Computed values

As3SbTe6 (space group P2_1/m) (+2.4% biaxial strain in the (001) plane) was studied in TM, where its effective mass of electrons equals 0.19 m0. Within TPSS, NaNbO6PbSr (space group F-43m) is found to have an effective mass of electrons of 0.29 m0.